Calculated properties

compound, space group, case, experiment, theory, remark, result
BaAg2Sn2, I4/mmm, "La substituting for Ba, 1 in 5", -, r2SCAN+SOC, -, density of states within about 0.4 eV of the Fermi level 0.358 states/eV per atom
orthorhombic Sn₂MgSb₂(010) slab, No. 36, 8.6 Å film, -, HSE03, -, calculated smallest direct gap 0.257 eV
trigonal HgCd₂SSe₂(11-20) slab, No. 156, 6.4 Å film, -, HISS, -, calculated smallest direct gap 2.409 eV
orthorhombic Al₂Ga₃P₄Sb, No. 44, -, -, PBEsol, doubtful, hole mass (harmonic mean over directions) 0.371 m_e
tetragonal La₅NS₄(110) slab, No. 139, 11.5 Å film, -, HSE06, -, work function 1.8 eV
rhombohedral NbS₂, No. 160, -, "NbS2 (phase not stated): band gap = 0 eV (a metal, no gap)", HISS, -, calculated band gap 0.0 eV
monoclinic CdAg₂SiSeTe₃(010) slab, No. 8, 8.8 Å film, -, PBEsol, -, surface energy 0.4 J/m²
monoclinic LuYLa₂O₆, No. 14, "neutral Y_{Lu}, 40-atom cell, from the pure elements", -, SCAN+rVV10, doubtful: it includes the strain energy of another functional's geometry, defect formation energy -0.1 eV
β-SrCN₂(11-20) slab, No. 166, 5.9 Å film, -, r2SCAN+rVV10, -, surface energy 0.8 J/m²
monoclinic AuRhIrLa₂, No. 6, -, -, r2SCAN, -, density 10.96 g/cm³; mean distance to the nearest neighbour 2.803 Å; mean distance from Rh to its 7 nearest neighbours 2.834 Å; mean distance from Ir to its 7 nearest neighbours 2.851 Å
monoclinic Pt₂Pd₂Fe, No. 8, -, -, HSE12, -, density of states within about 0.4 eV of the Fermi level 0.418 states/eV per atom; spin polarisation near the Fermi level -47.33 %; largest spin moment on one atom 3.776 μB
monoclinic Sn₂Ge₂S₃Se₅, No. 6, "nanosheet, 1 layer", -, HSEsol, -, calculated smallest direct gap 1.163 eV
tetragonal Ti₃Sb(101) slab, No. 140, 9.3 Å film, -, MS-PBEl, doubtful: it includes the strain energy of another functional's geometry, surface energy 1.6 J/m²
β-MgMoO4, C2/m, -, formation enthalpy = -1400.1 kJ/mol (298 K), LDA, doubtful: it includes the strain energy of another functional's geometry, energy of formation -2.6 eV per atom
ScCu9In2, C2/m, "neutral In vacancy, 36-atom cell, from the pure elements", -, optB88-vdW, doubtful: it includes the strain energy of another functional's geometry, defect formation energy 1.2 eV
WTe₂, -, "Sb_{Te} in a sheet, 1 in 24", -, HSE06, doubtful: it includes the strain energy of another functional's geometry, substitution energy 1.5 eV
hexagonal Nb₃Te₄, No. 176, "Au_{Nb}, 1 in 12", -, r2SCAN+D3(BJ), -, substitution energy 1.9 eV
trigonal Bi₂Hg(11-20) slab, No. 164, 9.0 Å film, -, HSE06, -, calculated smallest direct gap 0.953 eV
monoclinic TiCrAgS₄, No. 10, "neutral Crᵢ, 28-atom cell, from the pure elements", -, r2SCAN+rVV10, -, defect formation energy -0.1 eV
CuAu-ordered InCuS₂, -, "As_{In}, 1 in 8", -, r2SCAN, -, substitution energy 2.5 eV
Hf3TiS8, R-3m, "La substituting for Hf, 1 in 12", -, r2SCAN+D3(BJ), -, substitution energy 1.3 eV
Mo₃W₂, -, "(110) thin film, about 9 Å thick, with Co for the outermost Mo", -, PBEsol, -, density of states within about 0.2 eV of the Fermi level 1.018 states/eV per atom; spin polarisation near the Fermi level 3.58 %; largest spin moment on one atom 1.114 μB
Fe8Sn, I4/mmm, "(001) surface, 3.6 Å film", -, PET-OMat-S (machine-learned potential), -, surface energy 1.9 J/m²
orthorhombic Nb₂Ta(010) slab, No. 65, 6.9 Å film, -, HSE06, -, work function 4.9 eV